When monoclinic Cu₂SrN₂ (P2/m, monoclinic) (+1.5% equibiaxial strain in (010)) is calculated with SevenNet-0 (machine-learned potential), the E(ε) − E(0) is 3.241 meV per atom and the average in-plane normal stress (+ tensile, − compressive) is 2.382 GPa.
We ran DFT (PBEsol) on a free-standing 2D crystal of HfS₂ (in-plane uniaxial ε = +1.5%, ⊥ shortest lattice translation) and found that its E(ε) − E(0) is 1.710 meV per atom and its in-plane uniaxial stress (+ tensile, − compressive) is 1.185 N/m.